Al$_{3}$VO$_{6}$ in R$\bar{3}$; SevenNet-l3i5 (machine-learned potential); mean atomic volume: 9.2 Å³ per atom
Al$_{5}$PAs$_{4}$(11$\bar{2}$0) in R3m, 8.0-Å-thick slab; WC (remark: doubtful: it includes the strain energy of another functional's geometry); surface energy γ: 0.81 J/m^2
zinc-blende SiGe(110), film thickness: 17.7 Å, termination: H; HSE06@PBE; computed E$_{gap}$: 1.41 eV; vs experimental value: Si0.5Ge0.5 (alloy, amorphous): optical gap = 1.43 eV (film, hydrogenated a-Si,Ge:H, about 50 at.% Ge, magnetron sputtered, Tauc plot)
GaAl in R-3m, (10-10) surface, 5.0 Å film; DFT-PBE; surface energy γ: 0.57 J/m^2
PbSnSTe(100) in Pmmn, 6.5-Å-thick slab; DFT-r2SCAN; work function φ: 4.05 eV
Ga$_{2}$AlAs$_{3}$(010) in Imm2, 6.1-Å-thick slab; HSE06@PBE; E$_{vac}$ − E$_{CBM}$: 4.64 eV
TaTe$_{4}$(100) in P4/mcc, 13.3-Å-thick slab; DFT-r2SCAN; work function φ: 4.88 eV
α-cristobalite SiO$_{2}$(001), 8.8-Å-thick slab; DFT-PBE; computed E$_{gap}$: 3.57 eV; vs experimental value: bulk SiO2 (quartz, P3121): band gap = 9.0 eV (approximate)